Simulation summary

crystal & symmetry & method & result & expt. \\
\hline
Ag$_3$SbTe$_3$ & Pnma, No. 62 & r²SCAN+rVV10 & density 6.89 g/cm³; energy above competing phases 40 meV/atom; cohesive energy 2.89 eV/atom & - \\
KSn$_2$Se$_4$ & Cm, No. 8 & r²SCAN+rVV10 & density 4.33 g/cm³; energy above competing phases 16 meV/atom; cohesive energy 3.35 eV/atom & KSn2Se4 (monoclinic): density = 4.38 g/cm³ (single crystal, calculated from X-ray cell) \\
Li$_4$RhIn & P2$_1$/m, No. 11 & r2SCAN meta-GGA & density 4.40 g/cm³; energy above competing phases 29 meV/atom; cohesive energy 2.61 eV/atom; states at Fermi level 0.39 per eV per atom & - \\
SbAsTe$_3$ & C2/m, No. 12 & r²SCAN+rVV10 & density 6.19 g/cm³; energy above competing phases 0 meV/atom; cohesive energy 2.74 eV/atom & - \\
SbAsSe$_3$ & P2$_1$/c, No. 14 & r²SCAN+D4 & density 5.14 g/cm³; energy above competing phases 18 meV/atom & - \\
NiRh2S4 & Fd-3m & r2SCAN meta-GGA & density 5.75 g/cm³; energy above competing phases -3 meV/atom; cohesive energy 4.50 eV/atom; states at Fermi level 0.50 per eV per atom & - \\
Ba2GeO4 & Pnma & r2SCAN meta-GGA & density 5.76 g/cm³; energy above competing phases -62 meV/atom; cohesive energy 5.48 eV/atom & density = 5.71 g/cm³ (orthorhombic) \\
Sr$_2$ScMoO$_6$ & P2$_1$/c, No. 14 & r2SCAN meta-GGA & density 5.32 g/cm³; energy above competing phases -19 meV/atom; cohesive energy 6.13 eV/atom & - \\
Ti$_6$Ga$_2$O & P$\bar{3}$m1, No. 164 & r2SCAN meta-GGA & density 5.57 g/cm³; energy above competing phases 9 meV/atom; cohesive energy 5.04 eV/atom; states at Fermi level 0.70 per eV per atom & - \\
n = 2 Ruddlesden–Popper Sr$_3$Ti$_2$O$_7$ & - & r²SCAN+U & density 5.03 g/cm³; energy above competing phases -2 meV/atom & - \\
YCu$_2$Te$_3$ & C2/m, No. 12 & HSE06 hybrid DFT & density 6.00 g/cm³; energy above competing phases 82 meV/atom & - \\
fcc copper & - & r2SCAN meta-GGA & density 9.25 g/cm³; energy above competing phases -2 meV/atom; cohesive energy 3.89 eV/atom; states at Fermi level 0.28 per eV per atom & density = 8940 kg/m³ (annealed), cohesive energy = 3.52 eV per atom (at 0 K) \\